compound & space group & case & theory & remark & result \\
\hline
TaMoS$_3$Se & #1 & - & rVV10 & - & lattice parameter a 3.331 Å; cell length b 5.778 Å; unit cell dimension c 12.89 Å \\
Au$_3$Cu$_7$ & #12 & - & PET-OMat-S (machine-learned potential) & - & lowest zone-center optical phonon frequency (negative if imaginary) 60.09 cm-1 \\
SnSi$_5$CGe$_5$ & #8 & - & r²SCAN & - & lattice parameter a 16.77 Å; cell length b 3.822 Å; unit cell dimension c 7.739 Å \\
hexagonal Nb₂WCN₂ & P-6m2 & (11-20) facet, 8.8-Å-thick slab & HSE06 & doubtful: it includes the strain energy of another functional's geometry & γ$_{surf}$ 3.05 J/m^2 \\